LDA on r2SCAN+rVV10 geometries gives a free-standing (100) slab of nonpolar orthorhombic (Pbcn) Hf$_{0.5}$Zr$_{0.5}$O$_2$ with 6 cation layers (orientation referred to a 4.9 Å × 5.7 Å × 5.2 Å cell, cation planes alternately Hf and Zr, 1 surface O replaced 1:1 with NH per 30 Å² on each face) (remark: not checked against measurements) a parent bulk phase energy with the monoclinic (P21/c) bulk set to zero of 194.4 meV per cation.